Computed values

Formula & Symmetry & System & Theory & Average volume per atom [Å³ per atom] \\
\hline
LaAg$_3$O$_4$ & Pm$\bar{3}$n & - & SevenNet-0 (machine-learned potential) & 14.6 \\
La3Mg4Lu & P4/mmm & +2.25% biaxial strain in the (001) plane & PBEsol & 28.9 \\